- rutile TiO2 with 4 interstitial H and 1 Ti vacancy in 16 formula units, lowest arrangement found, stress-free, space group C2/m: HSE06 on r2SCAN+rVV10 geometries (remark: not checked against measurements) theoretical VBM–CBM gap 3.55 eV